Computed values

gas-phase dissociative ionization e⁻ + iPrCpH → C7H9⁺ (SMILES C[CH]C1=CC=CC1) + CH3 + 2 e⁻, parent molecule: 1-isopropylcyclopentadiene by B2GP-PLYP-D3(BJ)//ωB97X-D3(BJ) (remark: this method's mean absolute error is over its lab check's limit) => 0 K thermochemical threshold energy 9.25 eV
the gas-phase dissociative ionization e⁻ + CH2CHO → HCO + CH2⁺ + 2 e⁻, parent molecule: vinoxy radical by ωB97M-V//ωB97X-D3(BJ) (remark: not checked against measurements) => 0 K thermochemical threshold energy 14.55 eV
N–I bond cleavage on electron attachment to gas-phase NI giving I⁻ and neutral N by r2SCAN-D4//ωB97X-D3(BJ) (remark: not checked against measurements) => 0 K thermochemical threshold energy -1.12 eV
gas-phase dissociative electron attachment e⁻ + FeCp(OH) → FeCp⁻ + OH by PBE0-D3(BJ)//ωB97X-D3(BJ) (remark: not checked against measurements) => 0 K thermochemical threshold energy 3.73 eV
reaction IrOBr$_2$(g) + e⁻ → IrOBr⁻(g) + Br(g) by CCSD(T)//ωB97X-D3(BJ) (remark: not checked against measurements; some of this molecule's thresholds have a large triples correction; includes a large, rough spin-orbit shift; a ground state's spin is unsure; spin-contaminated) => 0 K thermochemical threshold energy -0.21 eV
gas-phase dissociative ionization e⁻ + SiMe3(O2CH) → SiMe2(O2CH)⁺ + CH3 + 2 e⁻ by B2GP-PLYP-D3(BJ)//ωB97X-D3(BJ) (remark: not checked against measurements) => 0 K thermochemical threshold energy 9.61 eV
the gas-phase dissociative electron attachment e⁻ + TaCl5(SMe2) → TaCl4(SMe2) + Cl⁻ by PBE0-D3(BJ)//ωB97X-D3(BJ) (remark: not checked against measurements) => 0 K thermochemical threshold energy 0.09 eV
the gas-phase dissociative ionization e⁻ + AlBrI → AlI⁺ + Br + 2 e⁻ by CCSD(T)//ωB97X-D3(BJ) (remark: not checked against measurements) => 0 K thermochemical threshold energy 11.09 eV
gas-phase dissociative electron attachment e⁻ + nPrCHO → CH3CH2CHCHO⁻ + H, parent molecule: butanal by r2SCAN-D4//ωB97X-D3(BJ) (remark: not checked against measurements) => 0 K thermochemical threshold energy 2.02 eV
Cl-atom loss on electron ionization of gaseous GeFCl (products: GeF⁺ + Cl + 2 e⁻) by CCSD(T)//ωB97X-D3(BJ) (remark: not checked against measurements) => 0 K thermochemical threshold energy 11.68 eV
process MoCl$_5$(SH)(g) + e⁻ → MoCl$_4$(SH)(g) + Cl⁺(g) + 2e⁻ by PBE0-D3(BJ)//ωB97X-D3(BJ) (remark: not checked against measurements) => 0 K thermochemical threshold energy 14.04 eV
gas-phase dissociative ionization e⁻ + BH3(thf) → BH3⁺ + THF + 2 e⁻, thf: tetrahydrofuran by PBE0-D3(BJ)//ωB97X-D3(BJ) (remark: not checked against measurements) => 0 K thermochemical threshold energy 12.65 eV